ZnBePBr (I212121) (temperature: 300) was studied in PET-MAD, anharmonic (SCPH), at 300 K, on a structure that the potential relaxed and DFT didn't, where its volume at room temperature from SCPH with a machine-learned potential equals 20.76 Å^3/atom.
Zn3ScP3 (R3m) was studied in HSE06, where its theoretical minimum direct band gap equals 1.34 eV.
Within r2SCAN, PaCu3S4 (P-43m) is found to have a mass density of 4.87 g/cm3, a decomposition energy ΔEd (compound minus competing phases) of 388 meV/atom and a cohesive energy of 4.28 eV atom⁻¹.
Within r2SCAN, Rb2HfO3 (Cmcm) is found to have a mass density of 5.69 g/cm3, a decomposition energy ΔEd (compound minus competing phases) of -50 meV/atom and a cohesive energy of 5.43 eV atom⁻¹.
CsAs (P-62m) was studied in r2SCAN+rVV10, where its magnetic moment per atom equals 0.00 μ_B/atom.
Within r2SCAN, harmonic, RhRuSb2 (Pmc21) (element: Sb) is found to have a r2SCAN rms vibrational amplitude of Sb per Cartesian direction at 298 K of 0.065 Å.
Within r2SCAN+rVV10, In3SeS2 (Cm) is found to have a hole effective mass in the heaviest direction of 2.00 m0, an energy separation to the next band at the valence band maximum of 1.33 eV, a smallest splitting between the lowest and next conduction bands near the conduction band minimum of 0.90 eV, a minimum energy spacing between the highest and second-highest valence bands near the band edge of 1.18 eV, an abs(Ec↑ − Ec↓) of 0.00 eV and an absolute VBM offset between spin channels of 0.00 eV.
Within PBEsol, harmonic, Nb2Zr3Si3C (P63/mcm) is found to have a minimum PBEsol ω_opt at Γ (< 0 if imaginary) of 137 cm⁻¹, a highest Γ-point phonon frequency without LO-TO splitting (PBEsol) of 666 cm⁻¹, a PBEsol frequency of the softest cell-doubling mode (negative values denote imaginary modes) of 89 cm⁻¹, a PBEsol minimum phonon frequency ω_min (negative if imaginary, otherwise set to 0) of 0 cm⁻¹, a PBEsol highest phonon frequency ω_max of 673 cm⁻¹ and an average phonon wavenumber in GGA-PBEsol of 272 cm⁻¹.
AlWB (Cmcm) was studied in r2SCAN, where its magnetic moment per atom equals 0.00 μ_B/atom.
Mg9Se8I2 (R-3m) was studied in r2SCAN+rVV10 (remark: without LO-TO splitting), where its ω_max(Γ) equals 331 cm⁻¹.
Sn3Sc4 (I-43d) was studied in r2SCAN, where its r.m.s. velocity on the Fermi surface equals 1.74 10⁵ m/s.
Within PBEsol, Al4Ag (P-3m1) is found to have an E_form of -0.02 eV atom⁻¹.